DFT results

carbon (C) in Fd-3m, ordered substitutional alloy with Sn occupying 1/16 of the C sites, F-43m C15Sn cell, zero net charge, [111] tensile loading, transverse and shear stresses relaxed by r2SCAN => transverse strain along [1-10] at 6.2% tensile strain -1.6 %, transverse strain along [1-10] at 7.5% tensile strain -1.9 %
carborundum (SiC) in F-43m, under [111] uniaxial tensile stress by r2SCAN => transverse strain along [1-10] at 1% tensile strain -0.1 %, transverse strain along [1-10] at 2.5% tensile strain -0.2 %, transverse strain along [1-10] at 5% tensile strain -0.3 %, transverse strain along [1-10] at 7.5% tensile strain -0.4 %, transverse strain along [1-10] at 10% tensile strain -0.4 %, transverse strain along [1-10] at 12.5% tensile strain -0.5 %
gallium mononitride (GaN) in P63mc, ordered substitutional alloy with In occupying 1/2 of the Ga sites, wurtzite, charge-neutral GaInN2 supercell, space group P3m1, In occupying entire (0001) planes, uniaxial tension along [0001], other stress components relaxed by r2SCAN => ε_trans (⊥ load, ⊥ [2-1-10]) at ε_axial = +1% -0.3 %, ε_trans (⊥ load, ⊥ [2-1-10]) at ε_axial = +2.5% -0.6 %, ε_trans (⊥ load, ⊥ [2-1-10]) at ε_axial = +5% -1.1 %, ε_trans (⊥ load, ⊥ [2-1-10]) at ε_axial = +7.5% -1.5 %, ε_trans (⊥ load, ⊥ [2-1-10]) at ε_axial = +10% -1.8 %, ε_trans (⊥ load, ⊥ [2-1-10]) at ε_axial = +12.5% -1.9 %
Si in Fd-3m, ordered alloy with Se on 1 of 16 Si sites, neutral Si15Se cell of symmetry F-43m, in tension along [111], other stresses relaxed by r2SCAN (remark: the structure may change to another form before the highest stress) => ε_trans (⊥ load, ⊥ [1-10]) at ε_axial = +4.4% -1.3 %, ε_trans (⊥ load, ⊥ [1-10]) at ε_axial = +4.7% -1.3 %, ε_trans (⊥ load, ⊥ [1-10]) at ε_axial = +5% -1.4 %, ε_trans (⊥ load, ⊥ [1-10]) at ε_axial = +7.5% -1.7 %, ε_trans (⊥ load, ⊥ [1-10]) at ε_axial = +10% -2.0 %, ε_trans (⊥ load, ⊥ [1-10]) at ε_axial = +12.5% -2.3 %
BAs in F-43m, in tension along [100], other stresses relaxed by r2SCAN => transverse strain along [010] at 1% tensile strain -0.2 %, transverse strain along [010] at 2.5% tensile strain -0.4 %, transverse strain along [010] at 5% tensile strain -0.8 %, transverse strain along [010] at 7.5% tensile strain -1.0 %, transverse strain along [010] at 10% tensile strain -1.2 %, transverse strain along [010] at 12.5% tensile strain -1.3 %
barium metatitanate (BaTiO3) in P4mm, tetragonal perovskite structure, in tension along [110], other stresses relaxed by r2SCAN (remark: in r2SCAN the structure is unstable, or nearly so, even before it's strained) => ε_trans (⊥ load, ⊥ [001]) at ε_axial = +15% -0.1 %, ε_trans (⊥ load, ⊥ [001]) at ε_axial = +17.5% 0.0 %, ε_trans (⊥ load, ⊥ [001]) at ε_axial = +20% 0.1 %, ε_trans (⊥ load, ⊥ [001]) at ε_axial = +22.5% 0.2 %, ε_trans (⊥ load, ⊥ [001]) at ε_axial = +25% 0.4 %, ε_trans (⊥ load, ⊥ [001]) at ε_axial = +27.5% 0.6 %
Ru in P63/mmc, in compression along [10-10], other stresses relaxed by r2SCAN => strain perpendicular to both the compression axis and [-12-10] at 0.8% axial shortening 0.2 %, strain perpendicular to both the compression axis and [-12-10] at 2% axial shortening 0.4 %, strain perpendicular to both the compression axis and [-12-10] at 4% axial shortening 0.8 %, strain perpendicular to both the compression axis and [-12-10] at 6% axial shortening 1.1 %, strain perpendicular to both the compression axis and [-12-10] at 8% axial shortening 1.4 %, strain perpendicular to both the compression axis and [-12-10] at 10% axial shortening 1.6 %
copper (Cu) in Fm-3m, uniaxial tension along [100] superimposed on a constant hydrostatic tensile stress of 2 GPa, other stress components relaxed, stress and strain relative to the hydrostatic state by r2SCAN => transverse strain along [010] at 1% tensile strain -0.4 %, transverse strain along [010] at 2.5% tensile strain -1.0 %, transverse strain along [010] at 5% tensile strain -1.8 %, transverse strain along [010] at 7.5% tensile strain -2.6 %, transverse strain along [010] at 10% tensile strain -3.2 %
elemental tantalum (Ta) in Im-3m, uniaxial tension along [111] superimposed on a constant hydrostatic tensile stress of 2 GPa, other stress components relaxed, stress and strain relative to the hydrostatic state by r2SCAN => transverse strain along [1-10] at 1% tensile strain -0.3 %, transverse strain along [1-10] at 2.5% tensile strain -0.8 %, transverse strain along [1-10] at 5% tensile strain -1.6 %, transverse strain along [1-10] at 7.5% tensile strain -2.4 %, transverse strain along [1-10] at 8.8% tensile strain -2.9 %
Ge in Fd-3m, under a constant hydrostatic pressure of 4 GPa, in tension along [111], other stresses relaxed, stress and strain counted from the hydrostatic state by r2SCAN => transverse strain along [1-10] at 15% tensile strain -1.8 %, transverse strain along [1-10] at 17.5% tensile strain -2.1 %, transverse strain along [1-10] at 20% tensile strain -2.5 %, transverse strain along [1-10] at 22.5% tensile strain -2.9 %, transverse strain along [1-10] at 25% tensile strain -3.3 %
moly disilicide (MoSi2) in I4/mmm, C11b structure, uniaxial tension along [111], all other stress components relaxed by r2SCAN (remark: past the first instability in r2SCAN) => ε_trans (⊥ load, ⊥ [1-10]) at ε_axial = +18.8% -2.1 %, ε_trans (⊥ load, ⊥ [1-10]) at ε_axial = +20% -2.4 %
trisilicon tetranitride (Si3N4) in P63/m, β-Si3N4-type phase, tensile loading in the [0001] direction, all other stresses zero by r2SCAN => ε_trans (⊥ load, ⊥ [2-1-10]) at ε_axial = +1% -0.2 %, ε_trans (⊥ load, ⊥ [2-1-10]) at ε_axial = +2.5% -0.4 %, ε_trans (⊥ load, ⊥ [2-1-10]) at ε_axial = +5% -0.9 %, ε_trans (⊥ load, ⊥ [2-1-10]) at ε_axial = +7.5% -1.4 %, ε_trans (⊥ load, ⊥ [2-1-10]) at ε_axial = +10% -1.8 %, ε_trans (⊥ load, ⊥ [2-1-10]) at ε_axial = +12.5% -2.3 %
MoS2 in P63/mmc, 2H polytype, in tension along [2-1-10], other stresses relaxed by r2SCAN+rVV10 (remark: the structure may change to another form before the highest stress) => ε_trans (⊥ load, ⊥ [0001]) at ε_axial = +15.3% -5.3 %, ε_trans (⊥ load, ⊥ [0001]) at ε_axial = +15.6% -5.3 %, ε_trans (⊥ load, ⊥ [0001]) at ε_axial = +15.9% -5.5 %, ε_trans (⊥ load, ⊥ [0001]) at ε_axial = +16.2% -5.6 %, ε_trans (⊥ load, ⊥ [0001]) at ε_axial = +16.9% -6.0 %, ε_trans (⊥ load, ⊥ [0001]) at ε_axial = +17.5% -6.5 %
wolfram (W) in Im-3m, under [221] uniaxial tensile stress by r2SCAN => transverse strain along [1-10] at 15% tensile strain -3.1 %, transverse strain along [1-10] at 17.5% tensile strain -3.2 %, transverse strain along [1-10] at 20% tensile strain -3.2 %, transverse strain along [1-10] at 22.5% tensile strain -3.3 %, transverse strain along [1-10] at 25% tensile strain -3.4 %, transverse strain along [1-10] at 27.5% tensile strain -3.5 %
Ti in P63/mmc, in tension along [10-10], other stresses relaxed by r2SCAN (remark: in r2SCAN the structure is unstable, or nearly so, even before it's strained; run without spin, though a magnetic state lies lower at the highest stress) => transverse strain along [-12-10] at 15% tensile strain -2.7 %, transverse strain along [-12-10] at 17.5% tensile strain -2.6 %, transverse strain along [-12-10] at 20% tensile strain -2.5 %, transverse strain along [-12-10] at 22.5% tensile strain -2.4 %, transverse strain along [-12-10] at 25% tensile strain -2.4 %
molybdenum (Mo) in Im-3m, relaxed [100] tensile loading at a fixed hydrostatic pressure of 4 GPa, with the pressurized crystal as the stress and strain reference by r2SCAN => transverse strain along [010] at 15% tensile strain -4.2 %